Simulation summary

- ordered Hf₀.₇₅Zr₀.₂₅ in Pm3̄m, No. 221: r²SCAN volume 22.7 Å³ per atom